compound & symmetry & system & theory & remark & result \\
\hline
gallium(III) telluride (Ga$_2$Te$_3$) & R$\bar{3}$m & with the lattice vectors of In$_2$Te$_3$ & r2SCAN & - & average DOS within approximately ±0.2 eV of the Fermi level 0.441 states/eV per atom \\
InZnAs2 & P2/m & - & r2SCAN & - & calculated density 6.324 g cm⁻³; avg. NN distance r$_{NN}$ 2.595 Å; unit-cell parameter a 4.408 Å; lattice constant b 3.812 Å; unit-cell edge length c 5.413 Å; β (conventional cell) 107.7 ° \\
Hf$_4$InGa & C2/m & - & PBEsol & - & calculated density 12.34 g cm⁻³; avg. NN distance r$_{NN}$ 2.924 Å; unit-cell parameter a 10.49 Å; lattice constant b 3.207 Å; unit-cell edge length c 7.722 Å; β (conventional cell) 111.5 ° \\
TaRuP & F-43m & - & PBEsol on HSE06 bands+SOC & - & 300 K electron mobility averaged over x, y and z 590.8 cm²/Vs; μ$_h$ (300 K, directional average) 157.1 cm²/Vs \\
Li$_3$SbS$_3$Te & R3m & - & PBEsol & - & lowest optical-branch frequency at the BZ center (negative for an imaginary mode) 55.62 1/cm; mean high-frequency relative permittivity 3.715; long-wavelength refractive index n$_∞$ averaged over polarisation directions 1.927; refractive index difference n$_e$ − n$_o$ 0.139 \\
Pb$_3$SnTe$_4$ & Cmmm & - & HSE12s+SOC & doubtful: the gap is so narrow that the bands may be crossed or inverted & theoretical minimum direct band gap 0.116 eV \\
Pb$_5$SnS$_5$Se & P3m1 & (0001)-plane biaxial strain: +2.4% & r2SCAN & - & out-of-plane strain normal to (0001) -2.496 % \\
SrZn$_3$Ag$_2$ & P6/mmm & with the lattice vectors of SrAu$_3$Ag$_2$ & AM05 & - & theoretical bandgap energy 0.00 eV \\